DFT results

1. amorphous Ga2O3, Ga atom (bonded to 5 O; 3.90 Å from the defect) at an O vacancy (charge 0; the missing O was bonded to 3 Ga; nearest metals Ga at 1.3 Å, Ga at 1.7 Å, Ga at 2.4 Å, Ga at 3.3 Å and Ga at 3.7 Å): LAK on r2SCAN geometries (remark: such values missed their lab check; a learned potential made the glass) C_Q(⁷¹Ga) -20.2 MHz